First-principles data

## Al3As2Sb in I-4m2, -1.5% biaxial strain in the (001) plane
PBEsol results
ΔE vs. the undeformed cell: 3.531 meV/atom
average in-plane stress (tensile positive): -1.529 GPa

## BaMgPH in P6_3mc, -1% biaxial strain in the (0001) plane
r2SCAN+D3(BJ) results
ΔE vs. the undeformed cell: 1.666 meV/atom
average in-plane stress (tensile positive): -1.110 GPa

## LiHg2BSe4 in I-4, -1.5% biaxial strain in the (001) plane
WC results
ΔE vs. the undeformed cell: 2.305 meV/atom
average in-plane stress (tensile positive): -1.031 GPa

## ZrScRh10 in C2/m, -2.25% uniaxial strain along [100]
PET-OMAD-S (machine-learned potential) results
ΔE vs. the undeformed cell: 5.639 meV/atom
longitudinal stress in uniaxial tension (+) or compression (−): -5.558 GPa

## aluminum niobate (AlNbO4) in Cmmm, -3% uniaxial strain along [100]
r2SCAN results
ΔE vs. the undeformed cell: 19.10 meV/atom
longitudinal stress in uniaxial tension (+) or compression (−): -19.86 GPa

## wurtzite zinc telluride in P6_3mc, +2.4% shear strain between [11-20] and [0001]
AM05 results
ΔE vs. the undeformed cell: 0.873 meV/atom
shear component of the stress tensor: 0.410 GPa

## tetragonal magnesium fluoride, +4.5% shear strain between [001] and [110]
PET-MAD-S 1.6 (machine-learned potential) results
ΔE vs. the undeformed cell: 4.040 meV/atom
shear component of the stress tensor: 2.635 GPa

## Mg3ZnTe4 in P-43m, +4.5% biaxial strain in the (111) plane, other dimensions held
PBEsol results
ΔE vs. the undeformed cell: 33.39 meV/atom
average in-plane stress (tensile positive): 3.385 GPa